Simulation summary

* CSi3 [P3m1], (11-20) surface, 10.1 Å film: WC near-Fermi-level density of states (DOS, window half-width ≈ 0.2 eV) 0.143 states/eV per atom
* (10-10)-oriented HfSi surface [P63/mmc, No. 194], 6.4 Å film: DFT-PBEsol (remark: doubtful) near-Fermi-level density of states (DOS, window half-width ≈ 0.2 eV) 0.314 states/eV per atom